Simulation summary

HSE06@PBE predicts that beryllium dibromide in Ibam, #72 (+3% uniaxial strain along [001], other dimensions held) has a calculated band gap of 6.43 eV.